Computed values

PbSiGe2 in R3m, in the SnSiGe2 lattice
functional: GGA-PBEsol
N(E) within ~0.2 eV of EF: 0.127 states/eV per atom

PdPtSi2 in P21/m, uniaxial strain ε = -0.5% along [010]
functional: GGA-PBEsol
remark: doubtful: the k-mesh, or the interpolation on it, may be too coarse
N(E) within ~0.2 eV of EF: 0.239 states/eV per atom

Co3Pd in Imm2, no spin
functional: GGA-PBEsol
remark: doubtful
N(E) within ~0.4 eV of EF: 2.657 states/eV per atom

gamma-InSe in R3m, +0.5% biaxial strain in the (0001) plane
functional: PBE+D3(BJ)
lowest ω_opt(Γ) (< 0 if imaginary): 39.38 1/cm

MgZnO2 in P3m1, -1.6% uniaxial strain along [11-20]
functional: GGA-PBE
mean transverse normal strain: 0.556 %

ordered Sn0.2Si0.8C in R3m
functional: GGA-PBE
ΔHf: 0.05 eV/atom

Li3SrAlTe4 in P-43m
functional: SevenNet-0+D3(BJ) (machine-learned potential)
mean atomic volume: 30.3 Å3/atom

ordered Sc0.25Ga0.25Al0.5N in Cm, uniaxial strain ε = -3% along [010]
functional: r²SCAN
conduction-band effective mass: 0.30 m_e

Ge2SbAlTe5 in P3m1
functional: SCAN
calculated band-gap energy: 0.00 eV

ordered Sc0.5Ga0.5N in Cm
functional: LDA
mean atomic volume: 12.1 Å3/atom

zinc blende GaN in F-43m
functional: PBEsol+D3
calculated band-gap energy: 1.65 eV
experimental value: band gap 3.23 eV (zincblende, 298 K)

Pb3ZrTi2O9 in Cmmm, at 5 GPa
functional: HSE06
calculated minimum direct band gap: 3.295 eV

BaAlSiH in P3m1, -1% (0001) biaxial strain
functional: PET-MAD-S 1.6 (machine-learned potential)
elastic strain energy: 1.698 meV/atom
avg. in-plane stress (+ = tension): -1.300 GPa

ordered Si2.5Ge0.5N4 in Pm, +1.5% [100] uniaxial strain, lateral dimensions fixed
functional: GFN1-xTB (tight binding)
remark: doubtful
conduction-band effective mass: 0.71 m_e

ordered WSe1.75Te0.25 in P3m1, -2.4% (0001) biaxial strain
functional: HSE06@PBE
calculated band-gap energy: 1.17 eV

Pb2TiRuO6 in Pmm2, -0.8% (001) biaxial strain
functional: GGA-PBE
mean atomic volume: 12.6 Å3/atom

Ga4PAsSb2 in Pm
functional: GGA-PBE
mean atomic volume: 25.9 Å3/atom

ScMn2Sb2 in P-3m1
functional: GGA-PBE
N(E) within ~0.2 eV of EF: 0.769 states/eV per atom
highest spin magnetic moment among all atomic sites: 3.368 μB

Li2VNbO6 in R3
functional: PET-MAD-S 1.6 (machine-learned potential)
K0: 103 GPa

PtNiAl2 in P21, +1.6% (010) biaxial strain, out-of-plane dimension fixed
functional: GGA-PBEsol
elastic strain energy: 8.371 meV/atom
avg. in-plane stress (+ = tension): 6.135 GPa

ordered Hf0.5Ti1.5N in Amm2, +1% (010) biaxial strain, out-of-plane dimension fixed
functional: GGA-PBEsol
N(E) within ~0.2 eV of EF: 0.490 states/eV per atom
elastic strain energy: 4.191 meV/atom
avg. in-plane stress (+ = tension): 5.234 GPa

ordered CdSe0.5Te0.5 in R3m
functional: SevenNet-0 (machine-learned potential)
mean atomic volume: 33.1 Å3/atom

ordered PbZr0.5Ti0.5O3 in I4mm
functional: r²SCAN
lattice parameter a: 5.694 Å
D_calc: 7.954 g cm⁻³
average nearest-neighbor distance: 2.054 Å

SiC3 in P-4m2
functional: rev-vdW-DF2
second-order elastic constant C33: 663.2 GPa
second-order elastic constant C44: 307.3 GPa
Poisson's ratio νH in the Hill approximation: 0.136
empirical Vickers hardness estimate: 40.15 GPa
polycrystalline longitudinal sound velocity: 13.82 km/s
transverse elastic wave velocity in the polycrystal: 8.972 km/s